Simulation summary

## methylated amorphous SiO2 (a model of SiOCH), with 2.8 Si-CH3 and 1.4 OH per nm², reaction BuPO3H2 → O2P(OH)Bu* + H* (by O-H scission, opening one of the surface's Si-O bonds; BuPO3H2 = butylphosphonic acid), 1.45 nm² cell, gas at 10 Pa
transition-state theory on ωB97M-V//r2SCAN+rVV10 results
remark: r2SCAN+rVV10 missed its lab check on sticking probabilities; a lower path may exist; one patch of a glass that a learned potential made; the slab may have a lower form; with estimated vibrations
log10 of the rate constant of the reaction from the adsorbed state in s⁻¹ (250 °C): -3.9

## β-Si3N4(0001) with 6.0 OH and 6.0 NH per nm², reaction N-H* + Ru(EtCp)(NC4H4) → N-Ru(EtCp)* + pyrrole (Ru(EtCp)(NC4H4) = (ethylcyclopentadienyl)(pyrrolyl)ruthenium), 1.50 nm² cell, gas at 10 Pa
transition-state theory on rev-vdW-DF2//r2SCAN+rVV10 results
remark: this method missed its lab check on sticking probabilities; a higher saddle may lie on the way; other bonds change too; the saddle may be that of another motion; the slab has a lower form; with estimated vibrations
log10 of the rate constant of the reaction from the adsorbed state in s⁻¹ (250 °C): -0.7